Calculated properties

We ran PBEsol on the (11-20) facet of In3NiPd (space group P-3m1) (4.4 Å slab) and found that its surface energy per unit area is 1.01 J m-2. When the (100) facet of AlTi4 (space group Imma) (8.8 Å slab) is calculated with EAM (force field), the surface energy per unit area is 1.16 J m-2. We ran PET-OMat-S (machine-learned potential) on the (11-20) facet of Sc2SeTe (space group P-6m2) (5.8 Å slab) and found that its surface energy per unit area is 0.74 J m-2. We ran MACE-MPA-0 (machine-learned potential) on the (110) surface of RuPt (space group P4/nmm) (7.6 Å film) and found that its surface energy per unit area is 2.48 J m-2. We ran HSEsol on the (100) facet of FeNbNi2 (space group I4/mmm) (9.0 Å slab) (remark: doubtful: it includes the strain energy of another functional's geometry) and found that its surface energy per unit area is 2.58 J m-2. When the (100) facet of BiLuO4 (space group P21/c) (7.6 Å slab) is calculated with SevenNet-0 (machine-learned potential), the surface energy per unit area is 0.89 J m-2. When the (110) facet of MoPd2 (space group Cmcm) (8.3 Å slab) is calculated with r²SCAN, the surface energy per unit area is 2.82 J m-2. We ran PET-MAD-S 1.6 (machine-learned potential) on the (100) facet of CsCuSe (space group Cmcm) (10.9 Å slab) and found that its surface energy per unit area is 0.30 J m-2. When the (100) surface of Au3Ag2In2 (space group C2/m) (11.8 Å film) is calculated with PBEsol, the surface energy per unit area is 0.75 J m-2. When the (101) facet of CoPt (space group I41/amd) (10.0 Å slab) is calculated with r²SCAN (remark: doubtful: it includes the strain energy of another functional's geometry), the surface energy per unit area is 2.43 J m-2. We ran PBEsol on the (110) surface of V3Ru (space group Fm-3m) (6.3 Å film) and found that its surface energy per unit area is 3.16 J m-2. When the (100) facet of CuPd2Zr (space group Pmmn) (4.6 Å slab) is calculated with vdW-DF3-opt1 (remark: doubtful: it includes the strain energy of another functional's geometry), the surface energy per unit area is 1.76 J m-2. When the (100) facet of MoRu6 (space group C2/m) (8.4 Å slab) is calculated with WC (remark: doubtful: it includes the strain energy of another functional's geometry), the surface energy per unit area is 3.40 J m-2. When the (110) facet of F6MoSr (space group I4/m) (4.3 Å slab) is calculated with AM05 (remark: doubtful: it includes the strain energy of another functional's geometry), the surface energy per unit area is 0.32 J m-2. We ran PET-OMat-S (machine-learned potential) on the (11-20) facet of CrRbSe2 (space group R-3m) (3.8 Å slab) and found that its surface energy per unit area is 0.18 J m-2. We ran PBEsol on the (11-20) facet of CuPd (space group R-3m) (9.4 Å slab) and found that its surface energy per unit area is 1.92 J m-2. When the (10-10) facet of CdSe4Sn3 (space group R-3m) (4.8 Å slab) is calculated with r2SCAN+SOC (remark: doubtful: it includes the strain energy of another functional's geometry), the surface energy per unit area is 0.21 J m-2. We ran HSE06 on the (100) surface of HfSeTe (space group F-43m) (9.7 Å film) (remark: doubtful: it includes the strain energy of another functional's geometry) and found that its surface energy per unit area is 0.70 J m-2. We ran r²SCAN on the (100) facet of SbSiTi (space group P4/nmm) (7.2 Å slab) and found that its surface energy per unit area is 1.42 J m-2. When the (101) facet of Al3Fe2Mn (space group P4/mmm) (10.8 Å slab) is calculated with PBEsol, the surface energy per unit area is 2.47 J m-2. We ran PBEsol on the (10-10) facet of Ga5RhZr3 (space group P-62m) (17.2 Å slab) and found that its surface energy per unit area is 1.67 J m-2. We ran r2SCAN+D3(BJ)-ATM on the (100) facet of AlCaCu (space group Pnma) (7.0 Å slab) and found that its surface energy per unit area is 1.25 J m-2. When the (110) facet of AuCaGaIn (space group Cmc21) (12.5 Å slab) is calculated with PBEsol, the surface energy per unit area is 1.01 J m-2. We ran HSE06 on the (010) facet of Pt5Rh6Ta (space group Cmmm) (11.6 Å slab) (remark: doubtful: it includes the strain energy of another functional's geometry) and found that its surface energy per unit area is 2.16 J m-2. When the (100) facet of Cd4HgO5 (space group C2/m) (19.3 Å slab) is calculated with MACE-MPA-0 (machine-learned potential), the surface energy per unit area is 1.09 J m-2. We ran PBEsol on the (100) facet of SnZr2 (space group P4/nmm) (6.1 Å slab) and found that its surface energy per unit area is 1.90 J m-2. When the (010) facet of CoSiTi (space group P21/m) (7.3 Å slab) is calculated with PBEsol, the surface energy per unit area is 2.85 J m-2. We ran LDA on the (111) facet of GaMg3 (space group Pm-3m) (12.5 Å slab) (remark: doubtful: it includes the strain energy of another functional's geometry) and found that its surface energy per unit area is 0.69 J m-2. We ran r²SCAN on the (110) facet of CoRuSc2 (space group Fm-3m) (4.4 Å slab) and found that its surface energy per unit area is 1.79 J m-2. We ran LDA on the (010) facet of Bi2CaMn2 (space group P21/m) (4.0 Å slab) (remark: not the ground state; doubtful: it includes the strain energy of another functional's geometry) and found that its surface energy per unit area is 0.85 J m-2. When the (10-11) facet of La2Pd6Sn (space group P-3m1) (15.4 Å slab) is calculated with mBEEF (remark: doubtful: it includes the strain energy of another functional's geometry), the surface energy per unit area is 1.03 J m-2. We ran PET-MAD-S 1.6 (machine-learned potential) on the (10-10) facet of Cu4Si2Ti3 (space group P-62m) (5.2 Å slab) and found that its surface energy per unit area is 2.44 J m-2.